DFT results

[DFT (r2SCAN)] D022-ordered CrNi₃: net spin moment = 0.07 μB/atom
[hybrid DFT (HSE06)] rhombohedral BaSrSbCl (space group R3m): C33 = 24.65 GPa, C44 = 8.64 GPa, Poisson's ratio (Voigt–Reuss–Hill average) = 0.367, speed of sound (longitudinal, polycrystalline) = 2.689 km/s, vt (polycrystal) = 1.233 km/s, θD from the mean sound velocity = 123.0 K